First-principles data

* Ba₆TeSe₃Cl₂ in C2/m, monoclinic: r2SCAN+rVV10 EFG Vzz (Te) -4.46 ×10²¹ V/m², Te-site field-gradient asymmetry parameter 0.03, EFG Vzz (Cl) 0.20 ×10²¹ V/m², Cl-site field-gradient asymmetry parameter 0.06, Cl NQCC (absolute value) 0.400 MHz, highest pure quadrupole resonance frequency of chlorine 0.200 MHz
* Rb2TlAlSb2 in Ibam: r2SCAN+rVV10 EFG Vzz (Rb) -1.96 ×10²¹ V/m², Rb-site field-gradient asymmetry parameter 0.19, Rb NQCC (absolute value) 6.33 MHz, highest pure quadrupole resonance frequency of rubidium 3.18 MHz, EFG Vzz (Tl) 6.18 ×10²¹ V/m², Tl-site field-gradient asymmetry parameter 0.59
* Sc2TiMnSi2 in P-4m2: r2SCAN EFG Vzz (Sc) -1.03 ×10²¹ V/m², Sc-site field-gradient asymmetry parameter 0.05, Sc NQCC (absolute value) 5.49 MHz, highest pure quadrupole resonance frequency of scandium 1.18 MHz, EFG Vzz (Ti) 0.22 ×10²¹ V/m², Ti-site field-gradient asymmetry parameter 0.00
* Na5VO4F2 in Amm2: r2SCAN EFG Vzz (V) -1.37 ×10²¹ V/m², V-site field-gradient asymmetry parameter 0.29, V NQCC (absolute value) 1.72 MHz, highest pure quadrupole resonance frequency of vanadium 0.366 MHz, EFG Vzz (F) -1.44 ×10²¹ V/m², F-site field-gradient asymmetry parameter 0.23
* Li3CeY2Se6 in C2/m: r2SCAN EFG Vzz (Y) 0.51 ×10²¹ V/m², Y-site field-gradient asymmetry parameter 0.24
* Dy₂Hf₂Mo₇O₂₈ in C2/c, monoclinic: r2SCAN EFG Vzz (Hf) 8.84 ×10²¹ V/m², Hf-site field-gradient asymmetry parameter 0.68, Hf NQCC (absolute value) 721 MHz, highest pure quadrupole resonance frequency of hafnium 147 MHz
* Sr₄InBi in Pmmn, orthorhombic: r2SCAN EFG Vzz (In) 2.53 ×10²¹ V/m², In-site field-gradient asymmetry parameter 0.32, In NQCC (absolute value) 47.2 MHz, highest pure quadrupole resonance frequency of indium 7.80 MHz, EFG Vzz (Bi) 10.3 ×10²¹ V/m², Bi-site field-gradient asymmetry parameter 0.30
* InAl₂N₃ in Cc, monoclinic: r2SCAN EFG Vzz (In) 2.72 ×10²¹ V/m², In-site field-gradient asymmetry parameter 0.60, In NQCC (absolute value) 50.8 MHz, highest pure quadrupole resonance frequency of indium 8.23 MHz
* CaFe₂Ga₂C in P4/mmm, tetragonal: r2SCAN EFG Vzz (Ga) -2.24 ×10²¹ V/m², Ga-site field-gradient asymmetry parameter 0.10, Ga NQCC (absolute value) 9.28 MHz, highest pure quadrupole resonance frequency of gallium 4.65 MHz, EFG Vzz (C) 3.23 ×10²¹ V/m², C-site field-gradient asymmetry parameter 0.04
* K3TmSi2O7 in P63/mcm: r2SCAN EFG Vzz (Si) 2.68 ×10²¹ V/m², Si-site field-gradient asymmetry parameter 0.20
* LaAsSe in I4/mmm, tetragonal: r2SCAN+rVV10 EFG Vzz (La) 4.85 ×10²¹ V/m², La-site field-gradient asymmetry parameter 0.00, La NQCC (absolute value) 24.2 MHz, highest pure quadrupole resonance frequency of lanthanum 5.18 MHz, EFG Vzz (As) -38.1 ×10²¹ V/m², As-site field-gradient asymmetry parameter 0.22
* BaRuAl4 in Pmma: r2SCAN EFG Vzz (Ba) -7.87 ×10²¹ V/m², Ba-site field-gradient asymmetry parameter 0.17, Ba NQCC (absolute value) 44.9 MHz, highest pure quadrupole resonance frequency of barium 22.6 MHz, EFG Vzz (Ru) 5.30 ×10²¹ V/m², Ru-site field-gradient asymmetry parameter 0.05
* CsCrP₂O₂Se₄S in C2, monoclinic: r2SCAN+rVV10 EFG Vzz (Cs) 6.37 ×10²¹ V/m², Cs-site field-gradient asymmetry parameter 0.45, Cs NQCC (absolute value) 0.528 MHz, highest pure quadrupole resonance frequency of cesium 0.111 MHz, EFG Vzz (Cr) -3.97 ×10²¹ V/m², Cr-site field-gradient asymmetry parameter 0.55
* KPbVO₅ in C2/c, monoclinic: r2SCAN EFG Vzz (K) 2.84 ×10²¹ V/m², K-site field-gradient asymmetry parameter 0.70, K NQCC (absolute value) 4.14 MHz, highest pure quadrupole resonance frequency of potassium 2.24 MHz, EFG Vzz (Pb) -40.9 ×10²¹ V/m², Pb-site field-gradient asymmetry parameter 0.33
* SrLa₂MgN in P4/mmm, tetragonal: r2SCAN+rVV10 EFG Vzz (N) 2.45 ×10²¹ V/m², N-site field-gradient asymmetry parameter 0.00, N NQCC (absolute value) 1.21 MHz, highest pure quadrupole resonance frequency of nitrogen 0.907 MHz
* Na₂Cu₂UTe₄ in C2/m, monoclinic: r2SCAN+rVV10 EFG Vzz (Na) 0.37 ×10²¹ V/m², Na-site field-gradient asymmetry parameter 0.56, Na NQCC (absolute value) 0.921 MHz, highest pure quadrupole resonance frequency of sodium 0.484 MHz, EFG Vzz (Cu) 1.49 ×10²¹ V/m², Cu-site field-gradient asymmetry parameter 0.86
* KPt₂Pb₂ in C2/m, monoclinic: r2SCAN EFG Vzz (K) -2.88 ×10²¹ V/m², K-site field-gradient asymmetry parameter 0.35, K NQCC (absolute value) 4.21 MHz, highest pure quadrupole resonance frequency of potassium 2.14 MHz, EFG Vzz (Pb) 19.6 ×10²¹ V/m², Pb-site field-gradient asymmetry parameter 0.12
* TiAl3-type VPt₃: r2SCAN EFG Vzz (V) 0.28 ×10²¹ V/m², V-site field-gradient asymmetry parameter 0.55, V NQCC (absolute value) 0.350 MHz, highest pure quadrupole resonance frequency of vanadium 0.073 MHz
* Tl2USnTe4 in P2/m: r2SCAN+rVV10 EFG Vzz (Sn) 2.79 ×10²¹ V/m², Sn-site field-gradient asymmetry parameter 0.51
* BaMgInGa₂ in I-4m2, tetragonal: r2SCAN EFG Vzz (Ga) -2.91 ×10²¹ V/m², Ga-site field-gradient asymmetry parameter 0.76, Ga NQCC (absolute value) 12.0 MHz, highest pure quadrupole resonance frequency of gallium 6.56 MHz
* CuMn₂O₆ in P-31m, trigonal: r2SCAN+U+rVV10 EFG Vzz (Cu) -0.28 ×10²¹ V/m², Cu-site field-gradient asymmetry parameter 0.00, Cu NQCC (absolute value) 1.52 MHz, highest pure quadrupole resonance frequency of copper 0.758 MHz, EFG Vzz (Mn) 2.67 ×10²¹ V/m², Mn-site field-gradient asymmetry parameter 0.00
* NaSn₂IBr₄ in C2/m, monoclinic: r2SCAN+rVV10 EFG Vzz (I) -30.2 ×10²¹ V/m², I-site field-gradient asymmetry parameter 0.49, I NQCC (absolute value) 502 MHz, highest pure quadrupole resonance frequency of iodine 144 MHz
* Zn₄GaSn in F-43m, cubic: r2SCAN EFG Vzz (Zn) -3.12 ×10²¹ V/m², Zn-site field-gradient asymmetry parameter 0.00, Zn NQCC (absolute value) 9.21 MHz, highest pure quadrupole resonance frequency of zinc 2.76 MHz, EFG Vzz (Ga) 0.00 ×10²¹ V/m², EFG Vzz (Sn) 0.00 ×10²¹ V/m²
* FrCuF₄ in P4/mbm, tetragonal: r2SCAN EFG Vzz (Fr) 0.43 ×10²¹ V/m², Fr-site field-gradient asymmetry parameter 0.05, EFG Vzz (Cu) -22.4 ×10²¹ V/m², Cu-site field-gradient asymmetry parameter 0.03, Cu NQCC (absolute value) 119 MHz, highest pure quadrupole resonance frequency of copper 59.6 MHz
* Ho5Zr3Ni16As12 in P-62m: r2SCAN EFG Vzz (Zr) -4.20 ×10²¹ V/m², Zr-site field-gradient asymmetry parameter 0.45, Zr NQCC (absolute value) 17.9 MHz, highest pure quadrupole resonance frequency of zirconium 5.17 MHz
* HfTi3Fe4 in P4/mmm: r2SCAN EFG Vzz (Hf) 0.81 ×10²¹ V/m², Hf-site field-gradient asymmetry parameter 0.00, Hf NQCC (absolute value) 65.8 MHz, highest pure quadrupole resonance frequency of hafnium 14.1 MHz, EFG Vzz (Fe) -0.04 ×10²¹ V/m², Fe-site field-gradient asymmetry parameter 0.62
* Sc₈TiGa₂ in C2/m, monoclinic: r2SCAN EFG Vzz (Ti) -1.67 ×10²¹ V/m², Ti-site field-gradient asymmetry parameter 0.55, Ti NQCC (absolute value) 9.98 MHz, highest pure quadrupole resonance frequency of titanium 2.07 MHz, EFG Vzz (Ga) 0.86 ×10²¹ V/m², Ga-site field-gradient asymmetry parameter 0.85
* Ba₂SrGeO in P4/mmm, tetragonal: r2SCAN+rVV10 EFG Vzz (O) 1.92 ×10²¹ V/m², O-site field-gradient asymmetry parameter 0.00, O NQCC (absolute value) 1.19 MHz, highest pure quadrupole resonance frequency of oxygen 0.356 MHz
* Sr₂CuAu₄Si₃ in P-4m2, tetragonal: r2SCAN EFG Vzz (Sr) -0.82 ×10²¹ V/m², Sr-site field-gradient asymmetry parameter 0.40, Sr NQCC (absolute value) 6.07 MHz, highest pure quadrupole resonance frequency of strontium 0.998 MHz, EFG Vzz (Cu) 3.47 ×10²¹ V/m², Cu-site field-gradient asymmetry parameter 0.00
* Ca₂Pt₂AlSn₃ in Cm, monoclinic: r2SCAN EFG Vzz (Al) 3.59 ×10²¹ V/m², Al-site field-gradient asymmetry parameter 0.03, Al NQCC (absolute value) 12.7 MHz, highest pure quadrupole resonance frequency of aluminum 3.81 MHz
* C₁₂H₈Cl₂N₂O₄S in P-1, triclinic: r2SCAN+rVV10 EFG Vzz (S) 3.91 ×10²¹ V/m², S-site field-gradient asymmetry parameter 0.41, S NQCC (absolute value) 6.56 MHz, highest pure quadrupole resonance frequency of sulfur 3.37 MHz
* Sr₂RuAgN in P4/mmm, tetragonal: r2SCAN EFG Vzz (Sr) -9.66 ×10²¹ V/m², Sr-site field-gradient asymmetry parameter 0.34, Sr NQCC (absolute value) 71.3 MHz, highest pure quadrupole resonance frequency of strontium 11.8 MHz, EFG Vzz (Ru) -21.2 ×10²¹ V/m², Ru-site field-gradient asymmetry parameter 0.00